| formula | space group | case | method | result | measured |
|---|---|---|---|---|---|
| Th2FeRuC2H2 | Pmmm, #47 | double counting: fixed, bands: r2scan, kelvin: 600 | r2SCAN+DMFT at 600 K with a fixed double counting, paramagnetic | paramagnetic DMFT band gap 0.0 eV; largest long-time local moment (z component, paramagnetic DMFT) 0.85 μ_B; maximum DMFT instantaneous local moment √⟨m_z²⟩ 1.93 μ_B | - |
| Mn3B | Cmcm, #63 | double counting: fixed, bands: pbesol, kelvin: 600 | PBEsol+DMFT at 600 K with a fixed double counting, paramagnetic | paramagnetic DMFT band gap 0.0 eV; local magnetic moment at long times in dynamical mean-field theory 2.43 μ_B; maximum DMFT instantaneous local moment √⟨m_z²⟩ 2.95 μ_B | - |
| Ti2VMn2C2 | I4/mmm, #139 | double counting: fixed, bands: r2scan, kelvin: 600 | r2SCAN+DMFT at 600 K with a fixed double counting, paramagnetic | paramagnetic DMFT band gap 0.0 eV; largest long-time local moment (z component, paramagnetic DMFT) 0.82 μ_B; maximum DMFT instantaneous local moment √⟨m_z²⟩ 2.11 μ_B | - |
| La2BiCoTiN3 | P4/nmm, #129 | double counting: fixed, bands: pbesol, kelvin: 600 | PBEsol+DMFT at 600 K with a fixed double counting, paramagnetic | paramagnetic DMFT band gap 0.0 eV; m*/m_band (DMFT) 1.48; DMFT Sommerfeld coefficient per mole of formula units 11.9 mJ/(mol K²); largest long-time local moment (z component, paramagnetic DMFT) 0.31 μ_B; maximum DMFT instantaneous local moment √⟨m_z²⟩ 1.44 μ_B | - |
| Mn4Fe2Ga3 | P-3m1 | - | r2SCAN+DMFT at 600 K with a fixed double counting, paramagnetic | paramagnetic DMFT band gap 0.0 eV; maximum DMFT instantaneous local moment √⟨m_z²⟩ 3.24 μ_B; largest long-time local moment (z component, paramagnetic DMFT) 2.90 μ_B | - |
| Sr3Fe2B4C4AsP | Aea2, #41 | u: 6.6, double counting: fixed, bands: pbesol, kelvin: 600 | PBEsol+DMFT at 600 K with U = 6.6 eV and a fixed double counting, paramagnetic | paramagnetic DMFT band gap 0.0 eV; largest long-time local moment (z component, paramagnetic DMFT) 0.37 μ_B; maximum DMFT instantaneous local moment √⟨m_z²⟩ 1.77 μ_B | - |
| TiCo2Be | R-3m, #166 | - | r2SCAN+DMFT at 600 K with a fixed double counting, paramagnetic | paramagnetic DMFT band gap 0.0 eV; m*/m_band (DMFT) 1.34; DMFT Sommerfeld coefficient per mole of formula units 10.9 mJ/(mol K²); maximum DMFT instantaneous local moment √⟨m_z²⟩ 1.62 μ_B; largest long-time local moment (z component, paramagnetic DMFT) 0.21 μ_B | - |
| Ni6Pt5 | P1, #1 | - | PBEsol+DMFT at 600 K with a fixed double counting, paramagnetic | paramagnetic DMFT band gap 0.0 eV; m*/m_band (DMFT) 1.68; DMFT Sommerfeld coefficient per mole of formula units 98.0 mJ/(mol K²); maximum DMFT instantaneous local moment √⟨m_z²⟩ 1.07 μ_B; largest long-time local moment (z component, paramagnetic DMFT) 0.36 μ_B | - |
| NiPd5Hg4 | P4/m, #83 | - | r2SCAN+DMFT at 600 K with a fixed double counting, paramagnetic | paramagnetic DMFT band gap 0.0 eV; maximum DMFT instantaneous local moment √⟨m_z²⟩ 0.96 μ_B; largest long-time local moment (z component, paramagnetic DMFT) 0.45 μ_B | - |
| Fe3Ni | Fm-3m, #225 | double counting: fixed, bands: r2scan, kelvin: 600 | r2SCAN+DMFT at 600 K with a fixed double counting, paramagnetic | paramagnetic DMFT band gap 0.0 eV; largest long-time local moment (z component, paramagnetic DMFT) 2.08 μ_B; maximum DMFT instantaneous local moment √⟨m_z²⟩ 2.50 μ_B | - |
| CsNiO2 | Cmce, #64 | double counting: fixed, bands: pbesol, kelvin: 600 | PBEsol+DMFT at 600 K with a fixed double counting, paramagnetic | paramagnetic DMFT band gap 0.0 eV; largest long-time local moment (z component, paramagnetic DMFT) 1.07 μ_B; maximum DMFT instantaneous local moment √⟨m_z²⟩ 1.63 μ_B | - |
| D022 TiAl3 | I4/mmm | - | r2SCAN+DMFT at 600 K with a fixed double counting, paramagnetic | paramagnetic DMFT band gap 0.0 eV; m*/m_band (DMFT) 1.10; maximum DMFT instantaneous local moment √⟨m_z²⟩ 1.65 μ_B; largest long-time local moment (z component, paramagnetic DMFT) 0.10 μ_B | TiAl3 (phase not stated): band gap = 0 eV (metallic, no gap) |